Computed values

ordered Cd$_{0.75}$Zn$_{0.25}$Te in R3m | r2SCAN+SOC | directionally averaged hole effective mass (harmonic mean): 0.176 mₑ